Calculated properties

Sn2SbAs5 (No. 42) was studied in HSE06, where its ΔEf equals 0.0 eV atom⁻¹.
SrZn2AlGe (No. 107) was studied in PET-OMAD-S (machine-learned potential), where its ΔEf equals -0.3 eV atom⁻¹.